DFT results

formula & space group & method & volume [Å³ per atom] \\
\hline
rhombohedral Ca4ZnTe5 & R-3m & PET-MAD-S 1.6 (machine-learned potential) & 30.7 \\